{"formula": "Al4As2GaN3", "sg": "P1, No. 1", "xc": "DFT (LDA)", "remark": "doubtful: it includes the strain energy of another functional's geometry", "mixing enthalpy with respect to C2 Ga5N3As2 and C2 Al5N3As2 [meV/atom]": 20.06}